Simulation summary

## amorphous As2Se3, one CO molecule, at one cell's bottleneck, centred 2.23 Å from the nearest atom of the undisturbed glass, closest contact C to Se 3.00 Å
r²SCAN on r²SCAN+rVV10 geometries results
remark: not checked against measurements; a learned potential made the glass; a lower path may be missing
Ea for permeation (highest transition state on the easiest route through the glass vs. the free gas): 1.12 eV
percolation barrier for diffusion through the glass, measured from the deepest site: 0.97 eV

## Si₃N₄(0001) (β phase) covered by NH₂ at 6.0 per nm² and NH at 6.0 per nm², etch step (*N)2SiF2 + HF(g) → (*N)SiF3 + *NH (HF breaking the Si-N back bond; once the site has reacted with 1 HF; the site also has a dative bond to *NH2), cell area 1.50 nm²
rev-vdW-DF2//r²SCAN+rVV10 results
remark: r2SCAN+rVV10 missed its lab check on barriers; a higher saddle may lie on the way
intrinsic activation energy (relative to the adsorbed reactant): 1.18 eV
ETS − E_separated reactants: 0.33 eV
energy barrier for the back reaction: 1.19 eV